Calculated properties

orthorhombic TiSi (Pnma), Ti randomly substituted for Si, concentration 12% on the silicon sublattice, 6.2 per 100 sites overall; PBEsol; shortest distance from Si to the nearest Si: 2.34 Å; shortest distance from Si to the nearest Ti: 2.40 Å; shortest distance from Ti to the nearest Ti: 2.43 Å
V3Si (amorphous), amorphized by a melt-quench cycle; PBEsol (remark: a learned potential made the glass); shortest distance from Si to the nearest Si: 2.24 Å; shortest distance from Si to the nearest V: 2.27 Å; shortest distance from V to the nearest V: 2.24 Å